The etch step *NH + HBr(g) → Br (on 1 Al) + *NH-H (HBr splitting its H-Br bond; once the site has reacted with 1 HBr) on pristine AlN(10-10) (A_cell = 0.93 nm²) was studied in r2SCAN+rVV10, where its N-H distance at the transition state (a bond that the reaction forms) equals 1.68 Å, its scissile Br–H bond length in the transition structure equals 1.54 Å and its TS imag. freq. (lower limit) equals 239 cm-1.
The reaction aniline → NHPh* + H* (by N-H scission) on bare Cu(110) (1.08 nm² cell) was studied in r2SCAN+rVV10, where its d_TS(N–H) of the bond cleaved in the reaction equals 1.49 Å, its lower bound on the imaginary frequency along the reaction coordinate at the transition state equals 1228 cm-1 and its ZPE contribution to the energy of the transition state measured from the separated reactants equals -0.26 eV.
The reaction NH2* + H* → NH3(g) (recombinative desorption) at two neighbouring top atoms (Ga-NH2 and Ga-H) on otherwise H-covered GaN(0001), strained by +1.5% in its plane (H on three top atoms in four, 1.08 nm² cell) was studied in r2SCAN+rVV10, where its transition-state interatomic distance of the N–H bond made in the reaction equals 1.43 Å, its TS bond length of the Ga–H bond that is cleaved equals 1.81 Å, its TS bond length of the Ga–N bond that is cleaved equals 1.93 Å and its lower-bound estimate of the transition structure's imaginary frequency equals 1195 cm-1.
Within r2SCAN+rVV10, the etch step (*N)2SiF2 + H(g) → (*N)SiF2• + *NH (H• breaking the Si-N back bond, from the N side; once the site has reacted with 1 HF; the site also has a dative bond to *NH2) on β-Si3N4(0001) with 6.0 NH2 and 6.0 NH per nm² (1.50 nm² cell) is found to have a r(N-H) at the TS, bond formed of 1.31 Å, a Si-N separation at the saddle point (bond broken in the reaction) of 1.91 Å and a lower-bound estimate of the imaginary harmonic frequency at the transition state of 1381 cm-1.
Within r2SCAN+rVV10, the reaction SiMe3(NHSiMe3) → hmds* + H* (by N-H scission; SiMe3(NHSiMe3) = hexamethyldisilazane) on clean (0001) facet of Ru (in-plane cell area 1.01 nm²) is found to have a d_TS(N–H) of the bond cleaved in the reaction of 1.49 Å and a lower bound on the imaginary frequency along the reaction coordinate at the transition state of 1151 cm-1.
Within r2SCAN+rVV10, the reaction NH2* + H* → NH3(g) (recombinative desorption) at two neighbouring top atoms (Sc-NH2 and Ga-H) on otherwise hydrogen-covered GaN(0001) surface (H-covered to 0.75 monolayer, 1.05 nm² periodic surface cell) (remark: the surface rearranged as it relaxed) is found to have a transition-state interatomic distance of the N–H bond made in the reaction of 1.44 Å, a TS bond length of the Ga–H bond that is cleaved of 1.79 Å, a TS bond length of the Sc–N bond that is cleaved of 2.13 Å and a lower-bound estimate of the transition structure's imaginary frequency of 1151 cm-1.